Computed values

PBEsol predicts that a Fe5Pt(11-20) slab [R-3m] (7.7 Å film) (remark: not the ground state) has a workfunction of 4.28 eV.
HSE12s gives a Zr2InAl(100) slab [I-4m2] (10.4 Å film) a workfunction of 3.81 eV.
HSE06 gives a Pt3In2Sb(010) slab [Cmcm] (10.6 Å film) a workfunction of 4.34 eV.
r2SCAN gives the (100) surface of Y4ScSb5 [I4/m] (14.4 Å film) a workfunction of 4.11 eV.
HSE06 predicts that a Fe3Ni(0001) slab [R-3m] (4.8 Å film) has a workfunction of 3.91 eV.
rev-vdW-DF2 gives a NbW4Mo2(100) slab [Fmm2] (7.9 Å film) a workfunction of 4.18 eV.
HSE06 predicts that an YNbSi(100) slab [P4/nmm] (7.9 Å film) has a workfunction of 3.73 eV.
HSE06 predicts that a Pt3Cu4(001) slab [I4/mmm] (12.1 Å film) has a workfunction of 5.70 eV.
r2SCAN+D4+SOC gives the (010) surface of MgCdTe2 [C2/m] (6.3 Å film) a workfunction of 4.73 eV.
r2SCAN gives a SrLa2(10-10) slab [P-3m1] (16.4 Å film) a workfunction of 2.67 eV.
PBEsol predicts that a Pd3CuZn(010) slab [Cmcm] (8.3 Å film) (remark: doubtful) has a workfunction of 5.02 eV.
r2SCAN+rVV10 gives the (100) surface of MnAg3Se4 [I-42m] (5.8 Å film) a workfunction of 5.45 eV.